| crystal | space group | method | formation energy [eV per atom] |
|---|---|---|---|
| La<sub>2</sub>CCl | P6<sub>3</sub>/mmc, No. 194 | r2SCAN meta-GGA | -1.3 |